Simulation summary

[r2SCAN with HSE06 band edges] PtRe on an Al₂O₃ substrate (remark: a learned potential made the glass; doubtful): Schottky barrier height for holes = 3.49 eV
[r2SCAN+rVV10] LaRuSi (space group P4/nmm), partner: MgO(001): work of adhesion to the MgO(001) surface from r2SCAN with the rVV10 van der Waals correction = 0.54 J/m2, ratio of work of adhesion to work of cohesion for the interface with MgO(001) (DFT, r2SCAN+rVV10) = 0.46, interface energy γ_int on MgO(001) from r²SCAN+rVV10 = 1.31 J/m2
[r2SCAN+rVV10 with HSE06 band edges] orthorhombic ZrO₂(100)/tetragonal Rb₂CaH₄(001) heterostructure: VBO (ZrO₂ relative to Rb₂CaH₄) = -1.28 eV, CBO (ZrO₂ relative to Rb₂CaH₄) = -0.207 eV
[r2SCAN with hybrid band edges] Al₀.₅La₀.₅O₁.₀₉N₀.₂₇ on a 4H-SiC substrate (remark: a learned potential made the glass): valence band discontinuity (barrier for holes) = 0.540 eV